Simulation summary

According to PBEsol, Pd1 Pt1 Sc2 (P4/mmm) has a density of states within about 0.4 eV of the Fermi level of 0.671 states/eV per atom.

According to MS0, diamond cubic tin has a density of states within about 0.4 eV of the Fermi level of 0.085 states/eV per atom.